Task: estimate the DFT-r2SCAN result for a pair made of the oxygen self-interstitial and a tantalum dopant on a hafnium site in ordered Hf0.5Zr0.5O2 (space group No. 7) (ferroelectric orthorhombic phase with alternating (001) planes of Hf and Zr, q = -1) (remark: such values missed their lab check, which had only other elements).
Answer: initial-state Zr 3d core-level binding energy shift relative to the pristine crystal for an atom 2.5 Å from the defect center -0.03 eV, initial-state Zr 3d core-level binding energy shift relative to the pristine crystal for an atom 2.7 Å from the defect center 0.05 eV, initial-state Zr 3d core-level binding energy shift relative to the pristine crystal for an atom 3.0 Å from the defect center -0.01 eV and initial-state Zr 3d core-level binding energy shift relative to the pristine crystal for an atom 5.5 Å from the defect center -0.19 eV

Task: estimate the DFT-r2SCAN result for a pair made of a zirconium-site vacancy and a fluorine dopant on an oxygen site in zircon (ZrSiO4) (net charge -3 e) (remark: such values missed their lab check, which had only other elements).
Answer: initial-state Zr 3d core-level binding energy shift relative to the pristine crystal for an atom 2.9 Å from the defect center -0.73 eV